1. gas-phase dissociative ionization e⁻ + SnMe3(SiH3) → SnMe3⁺ + SiH3 + 2 e⁻: CCSD(T)//ωB97X-D3(BJ) (remark: not checked against measurements) reaction threshold energy from thermochemistry at 0 K 9.25 eV
2. H adsorbed on clean Ni(111), coverage 6.4 nm⁻², cell area 0.62 nm²: r2SCAN+rVV10 number of cleaved back bonds in the supercell 0.0
3. the reaction Ru(C6H6)(chd)(g) + 12 O2(g) → Ru(s) + 12 CO2(g) + 7 H2(g), chd: 1,3-cyclohexadiene: rev-vdW-DF2 (remark: this method missed its lab check, putting depositions too far uphill) electronic energy of reaction -48.17 eV, reaction free energy at 200 °C with each gas at 1 bar -52.30 eV, reaction free energy at 300 °C with each gas at 1 bar -52.98 eV, reaction free energy at 400 °C with each gas at 1 bar -53.67 eV
4. gas-phase dissociative electron attachment e⁻ + GaMeBr2 → GaBr2⁻ + CH3: r2SCAN-D4//ωB97X-D3(BJ) (remark: not checked against measurements) reaction threshold energy from thermochemistry at 0 K -0.13 eV
5. amorphous In-Ga-Zn oxide (In:Ga:Zn = 2:2:1), O atom (of a hydroxyl; neighbours Ga at 1.89 Å (which has 4 O), In at 2.17 Å (6 O); H at 0.994 Å; 0.99 Å from the defect) at interstitial H (charge +1; as a hydroxyl; nearest metals Ga at 2.4 Å, In at 2.5 Å, Ga at 2.7 Å, Ga at 2.8 Å and In at 3.2 Å), 1 eV broadening, energy scale calibrated to ZnO's measured peak: r2SCAN with half a core hole (remark: not checked against measurements; a learned potential made the glass) absolute height of the 1st of 2 peaks in the oxygen K-edge absorption spectrum 0.41 Mb, O K-edge XANES peak height (absolute cross section, 2nd of 2 peaks) 1.56 Mb
6. isolated neutral F–Cd diatomic system, lowest state found, E(AB) − E(A) − E(B): scalar-relativistic LDA (remark: not checked against measurements) energy relative to the separated atoms at R = 0.5 Å 859.7 eV, energy relative to the separated atoms at R = 0.6 Å 475.0 eV, energy relative to the separated atoms at R = 0.7 Å 275.9 eV, energy relative to the separated atoms at R = 0.8 Å 166.8 eV, energy relative to the separated atoms at R = 0.9 Å 103.2 eV, energy relative to the separated atoms at R = 1 Å 64.42 eV
7. CH₂C(C)CH* dissociation to CH₂CC* + CH* over the Ru/Si-terminated CsCl-type RuSi(110) slab: optB88-vdW//rev-vdW-DF2 (remark: the same calculation in rev-vdW-DF2 missed its lab check) forward activation barrier from the adsorbed reactant 0.83 eV
8. the gas-phase reaction W(CO)5(thf) → W(CO)4(thf) + CO, thf: tetrahydrofuran: a collision-limit estimate on PBE0-D3(BJ) (remark: not checked against measurements) upper limit of log10 k∞ (k∞ in s⁻¹) at 200 °C -0.9, upper limit of log10 k∞ (k∞ in s⁻¹) at 300 °C 2.4, upper limit of log10 k∞ (k∞ in s⁻¹) at 400 °C 4.7
9. CCHCHCHCC* → CCCHCHCC* + H* on Mo(111): harmonic transition-state theory on r2SCAN+rVV10//rev-vdW-DF2 (remark: the same calculation in rev-vdW-DF2 missed its lab check on barriers) log10 k_fwd (s⁻¹) at 200 °C 8.7, log10 k_fwd (s⁻¹) at 300 °C 9.5, log10 k_fwd (s⁻¹) at 400 °C 10.1, log10 of the backward rate constant in site⁻¹ s⁻¹ at 300 °C and unit coverages 2.3
10. clean (111) surface of copper, Al atom (bonded to 3 C, and to 3 Cu of the surface) of intact adsorbed AlMe3, at a coverage of 1.14/nm²: r2SCAN ΔSCF on r2SCAN+rVV10 geometries (remark: not checked against measurements) core-level Al 2p3/2 binding-energy shift (relative to Al bonded to 3 C in gaseous AlMe3, after adding the adsorbate-free surface's work function) -2.21 eV, initial-state part of the Al 2p3/2 shift (relative to Al bonded to 3 C in gaseous AlMe3, after adding the adsorbate-free surface's work function) 0.72 eV, final-state (screening) part of the Al 2p3/2 shift (relative to Al bonded to 3 C in gaseous AlMe3, after adding the adsorbate-free surface's work function) -2.93 eV
11. clean (100) face of TiN versus amorphous Si₃N₄ carrying 4.3 NH₂ and 4.3 NH groups per square nanometer, initial uptake of tricarbonyl(2,3-dimethylbutadiene)ruthenium after the inhibitor butanethiol (100 Pa; a full layer wherever it stays), precursor partial pressure 10 Pa: transition-state theory on r2SCAN+rVV10 (no better than guessing on published processes) (remark: this method missed its lab check on sticking probabilities; first steps on ideal surfaces, not a film's selectivity; one patch of a glass that a learned potential made; the slab has a lower form; this approach missed its lab check on selectivity; uptake on TiN(100) may be too low) log10 of the uptake rate on TiN(100) over that on Si₃N₄ at 150 °C -46.4, log10 of the uptake rate on TiN(100) over that on Si₃N₄ at 250 °C -38.1, log10 of the uptake rate on TiN(100) over that on Si₃N₄ at 350 °C -32.5
12. Ni₁₂P₅ [I4/m, tetragonal], at the r2SCAN equilibrium geometry: PBEsol v_F (Fermi-surface average) 2.87 ×10⁵ m/s
13. gas-phase reaction TeClBr → TeCl + Br: PBE0-D3(BJ) interatomic distance from tellurium to the bromine atom of the leaving ligand in the reactant 2.470 Å, Wiberg-Mayer bond order to the leaving group (total) 0.96, relaxed force constant of the bond that breaks 204 N/m, Bader charge of the leaving ligand in the reactant -0.34 e, electronic dissociation energy to frozen fragments 246 kJ/mol
14. gas-phase dissociative electron attachment e⁻ + AlCl3(PMe3) → AlCl2(PMe3) + Cl⁻: r2SCAN-D4//ωB97X-D3(BJ) (remark: not checked against measurements) reaction threshold energy from thermochemistry at 0 K 1.62 eV
15. gas-phase bond fission of IrO₃ yielding IrO₂ + O: B2GP-PLYP-D3(BJ)//ωB97X-D3(BJ) (remark: not checked against measurements; spin-contaminated) 0 K bond dissociation energy 3.61 eV
16. HfCl₄ on α-SiO₂(0001) (quartz) with 9.7 F/nm², adsorbed without dissociation, 0.70/nm²: r2SCAN+rVV10 surface deformation energy 0.05 eV, E_def(adsorbate) 0.12 eV, E_int between the deformed adsorbate and surface -0.64 eV, nonlocal vdW term of the adsorption energy -0.31 eV, ΔZPE_ads 0.01 eV, highest-frequency harmonic mode of the adsorbate 393 1/cm
17. W(110)-supported Fe5 cluster, minimum-energy piled-up or vertical arrangement: r2SCAN+rVV10 shortest Fe-Fe bond length in the cluster 2.31 Å, shortest bond length to surface W 2.44 Å, cluster net charge from Bader analysis 0.00 e, m_s of the cluster (Hirshfeld, net) 14.3 μ_B, cluster–support adhesion energy, E_adh (gas-phase cluster fixed in the adsorbed geometry as reference, positive for binding) 12.13 eV
18. substitutional defect Ge_Mo in an unsupported 2H-MoTe₂ sheet one monolayer thick: rev-vdW-DF2 (remark: such values missed their lab check) double acceptor level (-1/-2) above E_v 1.27 eV, double acceptor level (-1/-2) below E_c -0.17 eV, Fermi-level position of the -1/-2 charge-state transition, with the vacuum level as zero -3.81 eV
19. the reaction cyclo[CH2CH2CH2CH2CH]* → cyclo[CH2CH2CH2CHCH]* + H* on Co/Si-terminated CoSi(100): rev-vdW-DF2 (remark: this method missed its lab check) forward activation barrier from the adsorbed reactant 0.52 eV
20. reaction HfCl₂(NH₂)₂(g) + e⁻ → HfCl₂(NH₂)(g) + NH₂⁻(g): PBE0-D3(BJ)//ωB97X-D3(BJ) (remark: not checked against measurements) reaction threshold energy from thermochemistry at 0 K 3.95 eV
21. wurtzite OZn, oxygen vacancies, charge state +2, free-carrier scattering neglected, defect concentration 1 × 10²⁰ cm⁻³, directionally averaged: HSE06 (partly with r2SCAN force constants) + T-matrix and Boltzmann transport (remark: the same calculation in r2SCAN missed its lab check on dopants that give free carriers; the defect's scattering is probably a little low; a lower structure may have been missed; this charge state may not be the stable one) thermal conductivity (lattice part, 200 K) 44.9 W m⁻¹ K⁻¹, thermal conductivity (lattice part, 400 K) 23.9 W m⁻¹ K⁻¹, thermal conductivity (lattice part, 600 K) 16.1 W m⁻¹ K⁻¹
22. wurtzite-type AlN with dysprosium substituted on 33.3% of the cation sites, zero stress, single Al₃₂Dy₁₆N₄₈ SQS, homogeneous polarization switching via the nonpolar h-BN-like phase: PBEsol (remark: the same calculation in r2SCAN+rVV10 missed its lab check; real films switch at far lower fields) intrinsic coercive field for forward switching, from the steepest slope of the energy path 20.7 MV/cm, intrinsic coercive field from the maximum slope of the switching path, backward 22.2 MV/cm
23. *Mo(NH)(OH) + *H → *Mo(NH) + *H₂O over Mo/N-terminated β-phase Mo₂N(001): harmonic transition-state theory on r2SCAN+rVV10//rev-vdW-DF2 (remark: the same calculation in rev-vdW-DF2 missed its lab check on barriers; the program warned about an electronic state; probably too high; only an estimate, as no saddle converged) log10 of the backward rate constant in site⁻¹ s⁻¹ at 300 °C and unit coverages 7.7
24. dissociation of an isolated AlH(OH)₂ molecule into Al(OH)₂ and H⁻ upon capture of a free electron: PBE0-D3(BJ)//ωB97X-D3(BJ) (remark: not checked against measurements) reaction threshold energy from thermochemistry at 0 K 2.86 eV
25. an extra Si atom in amorphous Ti42C17N41, relaxed from the largest voids, mean over sites: PBEsol on r2SCAN geometries (remark: the same calculation in r2SCAN missed its lab check; a learned potential made the glass; some hops don't start from their lowest state; single hops understate the barrier to diffusion) activation energy of the lowest-barrier elementary jump 1.00 eV, solution energy at the easiest hop's saddle against bulk Si 0.78 eV
26. hydroxylated m-ZrO₂(1̄11), bridging OH coverage 4.5 nm⁻², H2 adsorbed on a full inhibitor layer of acetic acid (bound by AcOH + OH* → C2H3O2* + H2O; 4.5 per nm²), supercell area of 1.33 nm²: transition-state theory on optB88-vdW//r2SCAN+rVV10 (remark: r2SCAN+rVV10 missed its lab check on layers' densities and losses) Arrhenius E_a for molecular desorption at 250 °C 0.13 eV, log10[k_des,mol (s⁻¹)] at 150 °C 12.4, log10[k_des,mol (s⁻¹)] at 250 °C 12.7, log10[k_des,mol (s⁻¹)] at 350 °C 12.9, log10[k_des,mol (s⁻¹)] at 450 °C 13.0
27. gaseous TiCl(NH2)3⁻, doublet, anion of: triamidochlorotitanium: ωB97X-D3(BJ) widest N–Ti–N angle 115 °
28. Ni(CH3CH(CH3)NC(CH2)NCH(CH3)CH3) adsorbed on Ni/Si-terminated NiSi(111): optB88-vdW//rev-vdW-DF2 (remark: the same calculation in rev-vdW-DF2 missed its lab check) E_f (vs. Ni(s), CH₄(g), NH₃(g), H₂(g)) 4.66 eV
29. WF6 [Pnma]: rev-vdW-DF2 (remark: not checked against measurements; has imaginary modes) formation energy from the elements -2.77 eV/atom [observed: WF6 (phase not stated): formation enthalpy -418.2 kcal/mol (solid, referred to 298 K, above its melting point)]
30. organosilicate glass (SiCOH) with one methyl group to each Si (modelled as Si22C22O33H66), reaction Si-CH3 + HCl → Si-Cl + CH4 of one molecule with one Si-CH3 bond, at one 1.84 Å bond picked as typical, with the attacked Si bonded to 3 O and 1 C, and the leaving C to 3 H and 1 Si at angles of 110°, 111° and 112° to the bond: transition-state theory on r2SCAN+rVV10 (remark: not checked against measurements; the glass is a bond-switching model; no tunnelling or back reaction) log10 prefactor (s⁻¹, incl. ZPE term, 25 °C) 11.5, base-10 logarithm of the unimolecular rate constant in s⁻¹ for reaction of the pre-reactive complex at 400 °C -3.6, decadic logarithm of the rate in s⁻¹, normalised per bond, with the dissolved molecules in equilibrium with 1 bar of gas at 400 °C -7.1, log10 prefactor (s⁻¹, incl. ZPE term, 400 °C) 11.8, base-10 logarithm of the unimolecular rate constant in s⁻¹ for reaction of the pre-reactive complex at 900 °C 3.0, decadic logarithm of the rate in s⁻¹, normalised per bond, with the dissolved molecules in equilibrium with 1 bar of gas at 900 °C -1.6
31. tetragonal (P42/nmc) ZrO2 with Gd on 18.8% of the cation sites and compensating vacancies on 4.69% of the O sites, stress-free, one quasi-random Zr26Gd6O61 cell: HSE06 on r2SCAN+rVV10 geometries (remark: the same calculation in r2SCAN+rVV10 missed its lab check; the polar phase is strongly distorted; a more distorted form of the stress-free polar phase is lower; nearer to cubic than to tetragonal) ΔE relative to the polar Pca2_1 phase -65.0 meV per formula unit
32. anatase TiO₂ supercell of 8 formula units with 2 In substituting for Ti and 2 Cl for O, most stable configuration found, fully relaxed cell: PBEsol (remark: the same calculation in r2SCAN+rVV10 missed its lab check; the anatase cell is probably only metastable; these methods wrongly put other TiO2 phases below rutile) relative phase energy E − E(rutile) -2.1 meV per formula unit